Compound	Symmetry	Case	Theory	Result
orthorhombic CuAuLu2	#26	-	HSEsol	calculated bandgap 0.00 eV
Hg2Cd3Te5	R3m	-	WC	ΔHf -0.25 eV atom⁻¹
NbS2	R-3m	-3% uniaxial strain along [11-20]	r²SCAN+rVV10	mean atomic volume 19.7 Å^3/atom
hexagonal In3Ga2NiLu3	#189	on the lattice of Lu3NiGa2Al3	GGA-PBEsol	calculated bandgap 0.00 eV
cubic LaN2	#225	-	r²SCAN	mean atomic volume 16.6 Å^3/atom
Au2Co2TeO6	C2/m	+4.5% biaxial strain in the (010) plane	optB86b-vdW+SOC	electronic DOS in a window of about ±0.4 eV centered on the Fermi energy 0.567 states/eV per atom; maximum atom-resolved spin moment 2.530 μB; highest atom-resolved orbital moment mL in absolute value 0.212 μB
tetragonal Al3NiRhPt	#99	-1.2% uniaxial strain along [110]	GGA-PBEsol	electronic DOS in a window of about ±0.2 eV centered on the Fermi energy 0.337 states/eV per atom
rhombohedral NbAu3SeTe3	#160	-	r²SCAN	mean atomic volume 30.2 Å^3/atom
tetragonal Al2CaS4	#97	+1.6% uniaxial strain along [100]	TASK	effective mass of electrons 0.56 mₑ
tetragonal Hg4BeTe5	#82	+0.8% biaxial strain in the (001) plane	r²SCAN	strain component in the direction normal to (001) -0.994 %
monoclinic ScBr2I	#12	-1.2% biaxial strain in the (001) plane	RS-DDH	calculated bandgap 4.20 eV
cubic In2Ge2O7	-	-1.5% biaxial strain in the (111) plane	r²SCAN	hole effective mass (harmonic mean over directions) 1.882 mₑ; E(ε) − E(0) 5.339 meV/atom; average of the two in-plane principal stresses (tension taken as positive) -5.150 GPa